Calculated properties

We ran optB88-vdW on a tellurium dopant on a sulfur site (next to 2 Mo and 1 V) in VMo$_{2}$ZrS$_{8}$ (space group Pmm2) (1 in every 16 substituted) (remark: doubtful: it includes the strain energy of another functional's geometry) and found that its substitution energy is 1.15 eV.
When Al$_{2}$AuRh$_{2}$MnTi$_{2}$ (space group P$\bar{4}$m2) is calculated with TM, the calculated band gap is 0.00 eV.
We ran PBEsol on a germanium dopant on an indium site in In$_{2}$PtY$_{6}$ (space group P$\bar{6}$2m) (1 in every 6 substituted) and found that its density of states within about 0.4 eV of the Fermi level is 1.301 states/eV per atom.
When a neutral Sn-on-Pb antisite (site 1 of 2) in Pb3SnS4 (space group R-3m) (32-atom cell) is calculated with HSE06, the calculated widest gap near the Fermi level is 0.467 eV and the calculated gap between filled and empty levels is 0.467 eV.
When a neutral molybdenum-site vacancy (site 3 of 3) in a sheet of Mo$_{3}$NbS$_{8}$ (periodic cell with 36 atoms) is calculated with optB88-vdW, the work function is 5.95 eV.
We ran r2SCAN on zinc substituting for bismuth in cubic Fr2AgBiCl6 (space group Fm-3m, cubic) (1 in every 4 substituted) and found that its lattice constant a is 10.70 Å and its change in volume per atom is -4.398 %.
We ran LDA on Ga$_{5}$InN$_{5}$As (space group Cm) and found that its density of states within about 0.4 eV of the Fermi level is 0.050 states/eV per atom.
When a neutral palladium antisite on the copper site (next to 1 As, 5 Cu and 8 Pd) in Cu$_{3}$Pd$_{4}$As (space group I4/mmm) (pure-element reservoirs, 32-atom supercell) is calculated with r²SCAN+D3(BJ)-ATM, the defect formation energy is 0.09 eV.
When the (110) face of B$_{2}$CS (space group I$\bar{4}$2d) (10.2 Å thick film) is calculated with PBEsol, the surface energy is 1.84 J/m2.
When a strontium dopant on a calcium site in Ni$_{2}$CaP$_{2}$O$_{8}$ (space group R$\bar{3}$) (1 in every 4 substituted) is calculated with HSE06 (remark: doubtful: it includes the strain energy of another functional's geometry), the substitution energy is -0.69 eV.
When a (10$\bar{1}$0)-oriented film of Mn$_{2}$Ge (roughly 14 Å in thickness, outermost Mn sites occupied by Ti) is calculated with BEEF-vdW, the work function is 4.04 eV.
We ran PET-OMat-S (machine-learned potential) on the (100) face of ordered Ga$_{0.2}$Al$_{0.8}$As$_{0.2}$Sb$_{0.8}$ (space group Imm2) (4.3 Å thick film) and found that its surface energy is 0.44 J/m2.